compound; case; functional; result
second transition state in the aqueous cleavage of the Si-N bond of Si(NH2)3-NHSiH3 (a cluster model of silicon nitride) by HF with H3PO4; "3 further explicit waters, etchant at 1 mol/L, its parts already together, associative path; at this point: H transfer"; ωB97M-V/SMD//B3LYP-D4; "Si–N(leaving group) Wiberg bond index 0.85; net atomic charge of the silicon centre from intrinsic atomic orbitals 1.81 e; intrinsic atomic orbital (IAO) charge of the departing nitrogen -1.17 e"
second transition state for hydrolysis of the Si–N bond in the SiCN cluster model Si(NH2)3-N(CH3)2 in water; "3 further explicit waters, in pure water, associative path; at this point: Si-N breaks"; ωB97M-V/SMD//B3LYP-D4; "Si–N(leaving group) Wiberg bond index 0.13; net atomic charge of the silicon centre from intrinsic atomic orbitals 1.77 e; intrinsic atomic orbital (IAO) charge of the departing nitrogen -0.51 e"
the first transition state in the aqueous cleavage of the Si-N bond of Si(NH2)3-NHSi(CH3)3 (a cluster model of SiCN) by water; "3 further explicit waters, in pure water, associative path; at this point: Si-O forms"; ωB97M-V/SMD//B3LYP-D4; "Si–N(leaving group) Wiberg bond index 0.79; net atomic charge of the silicon centre from intrinsic atomic orbitals 1.73 e; intrinsic atomic orbital (IAO) charge of the departing nitrogen -1.18 e; forming-bond Si–O Wiberg index 0.16"
first intermediate in the aqueous cleavage of the Si-N bond of SiH-NH at a corner of the cage Si4(NH)6, whose other corners bear H (a cluster model of silicon nitride) by F⁻; "3 further explicit waters, etchant at 1 mol/L, associative path; at this point: adduct"; ωB97M-V/SMD//B3LYP-D4; "Si–N(leaving group) Wiberg bond index 0.69; net atomic charge of the silicon centre from intrinsic atomic orbitals 1.48 e; intrinsic atomic orbital (IAO) charge of the departing nitrogen -1.16 e; WBI(Si–F, new bond) 0.39"